Calculated properties

baddeleyite-type hafnia, N–Ti defect pair (N_{i}–Ti_{Hf}), net spin 1 μB at charge 0 and 0 μB at charge -1 by HISS (remark: one charge is never the lowest (negative U)) -> mass-weighted structural difference ΔQ = (Σ m_i ΔR_i²)^½ between charge states 0 and -1 3.35 amu^½ Å, largest single-atom relaxation between charge states 0 and -1 0.27 angstrom
4H-silicon carbide (space group P63mc, No. 186), vacancy–Cl defect pair (Va_{Si}–Cl_{C}), on the hexagonal site of C and the quasi-cubic site of Si, net spin 1 μB at charge 0 and 0 μB at charge -1 by DFT-HSE06 -> mass-weighted structural difference ΔQ = (Σ m_i ΔR_i²)^½ between charge states 0 and -1 0.80 amu^½ Å, largest single-atom relaxation between charge states 0 and -1 0.07 angstrom
HfZrO4 (space group Pc), interstitial N, net spin 1 μB at charge +4 and 0 μB at charge +3, in a metastable form at charge +4 by HISS (remark: one charge is never the lowest (negative U)) -> mass-weighted structural difference ΔQ = (Σ m_i ΔR_i²)^½ between charge states +4 and +3 3.47 amu^½ Å, largest single-atom relaxation between charge states +4 and +3 0.17 angstrom
diamond cubic silicon, C–Sn defect pair (C_{i}–Sn_{Si}), net spin 1 μB at charge +1 and 0 μB at charge 0 by DFT-r2SCAN -> mass-weighted structural difference ΔQ = (Σ m_i ΔR_i²)^½ between charge states +1 and 0 0.93 amu^½ Å, largest single-atom relaxation between charge states +1 and 0 0.10 angstrom
wurtzite gallium(III) nitride (space group P63mc, No. 186), F–Be defect pair (F_{N}–Be_{Ga}), net spin 1 μB at charge 0 and 0 μB at charge -1 by DD-r2SCAN (remark: one charge is never the lowest (negative U)) -> mass-weighted structural difference ΔQ = (Σ m_i ΔR_i²)^½ between charge states 0 and -1 3.59 amu^½ Å, largest single-atom relaxation between charge states 0 and -1 0.31 angstrom
α-aluminum oxide, H–Mg defect pair (H_{i}–Mg_{Al}), net spin 1 μB at charge +1 and 0 μB at charge 0, in a metastable form at charge +1 by HISS (remark: one charge is never the lowest (negative U)) -> mass-weighted structural difference ΔQ = (Σ m_i ΔR_i²)^½ between charge states +1 and 0 1.98 amu^½ Å, largest single-atom relaxation between charge states +1 and 0 0.23 angstrom
w-aluminum nitride, Ir at the Al position (Ir_{Al}), net spin 2 μB at charge -2 and 1 μB at charge -3, in a metastable form at charge -3 by DFT-r2SCAN -> mass-weighted structural difference ΔQ = (Σ m_i ΔR_i²)^½ between charge states -2 and -3 3.63 amu^½ Å, largest single-atom relaxation between charge states -2 and -3 0.23 angstrom